{"compound": "CoSi2 (cobalt disilicide)", "space_group": "Fm-3m, #225", "system": "vacancy-mediated migration of Cu, on Co's site, paired with a vacancy of Co", "method": "DFT (r2SCAN)", "remark": "this method missed its lab check; an upper bound", "Q at fixed vacancy concentration [eV]": 2.72}
{"compound": "Al3Sc (scandium trialuminide)", "space_group": "Pm-3m, #221", "system": "vacancy-mediated migration of Cu, on Al's site, paired with a vacancy of Al", "method": "DFT (r2SCAN)", "remark": "this method missed its lab check", "Q at fixed vacancy concentration [eV]": 1.22}
{"compound": "MoP (molybdenum monophosphide)", "space_group": "P-6m2, #187", "system": "vacancy-mediated migration of Co, on P's site, paired with a vacancy of P", "method": "DFT (r2SCAN)", "remark": "this method missed its lab check; an upper bound", "Q at fixed vacancy concentration [eV]": 1.84}
{"compound": "WSi2 (tungsten silicide)", "space_group": "I4/mmm, #139", "system": "vacancy-mediated migration of Pt, on Si's site, paired with a vacancy of Si", "method": "RPBE on r²SCAN geometries", "remark": "the same calculation in r2SCAN missed its lab check; may not be converged with the cell's size", "Q at fixed vacancy concentration [eV]": 0.62}
{"compound": "TiAl3 (titanium trialuminide)", "space_group": "I4/mmm, #139", "system": "vacancy-mediated migration of Ga, on Al's site, paired with a vacancy of Al", "method": "DFT (r2SCAN)", "remark": "this method missed its lab check; an upper bound", "Q at fixed vacancy concentration [eV]": 0.99}
{"compound": "NiAl (nickel monoaluminide)", "space_group": "Pm-3m, #221", "system": "vacancy-mediated migration of In, on Al's site, paired with a vacancy of Al", "method": "DFT (r2SCAN)", "remark": "this method missed its lab check; an upper bound", "Q at fixed vacancy concentration [eV]": 1.87}
{"compound": "Ti5Si3 (pentatitanium trisilicide)", "space_group": "P6_3/mcm, #193", "system": "vacancy-mediated migration of Na, on Ti's site, paired with a vacancy of Ti", "method": "RPBE on r²SCAN geometries", "remark": "the same calculation in r2SCAN missed its lab check", "Q at fixed vacancy concentration [eV]": 2.41}
{"compound": "Mo2N (dimolybdenum nitride)", "space_group": "I4_1/amd, #141", "system": "vacancy-mediated migration of Ag, on Mo's site, paired with a vacancy of Mo", "method": "RPBE on r²SCAN geometries", "remark": "the same calculation in r2SCAN missed its lab check; the host's order may not be its lowest; the perfect host can distort, which makes this less sure; the ideal crystal is unstable in this method; may not be converged with the cell's size", "Q at fixed vacancy concentration [eV]": 2.88}